First-principles data

Compound; Space group; System; Functional; Remark; Electron affinity χ [eV]
CdZn4S2Se3 (100); Imm2; 3.9-Å-thick slab; r2SCAN+D3(BJ)-ATM; -; 3.30
Li2ZrF6 (11-20); P-31m; 10.0-Å-thick slab; HISS; -; 1.56
Sr2OTe (110); Cmcm; 12.2-Å-thick slab; HISS; -; 2.27
Hg4ZnS5 (100); I-4m2; 8.1-Å-thick slab; DFT (PBEsol); -; 4.74
hexagonal La2O2S (11-20); P-3m1; 4.0-Å-thick slab; HSE06@PBE; -; 1.36
Hf4SnS10; C2/m; 2D sheet, 1L; HSE06+D3; -; 5.21
HfZrSnSe6; R3; sheet, 2 layers; HSE06+D3; -; 5.57
Ga6Se5S; -; Te substituting for Se (site 4 of 5) in a sheet, 1 in 15; EV93; doubtful; 3.23
CsCuSe (100); Cmcm; 5.4-Å-thick slab; HSE06 hybrid DFT; -; 0.70
GeS; -; In substituting for Ge in a sheet, 1 in 16; r2SCAN meta-GGA; doubtful; 5.08
BaPo; Fm-3m; (110) surface, 5.0 Å film; r2SCAN meta-GGA; -; 1.95
Bi2Se2Te; -; S_Se (6-fold site) in a sheet, substituted fraction x = 1/14; r2SCAN+rVV10; doubtful; 4.46
Hf2SnS5Se; Cm; 2D sheet, 1L; HISS; -; 5.34
H3OBr; R3m; 2D sheet, 3L; r2SCAN+rVV10; doubtful; 3.19
Mo2SSe3; Pmc21; 2D sheet, 2L; r2SCAN meta-GGA; doubtful; 4.42
Ag2SeO4 (001); Fddd; 12.5-Å-thick slab; HISS; -; 4.61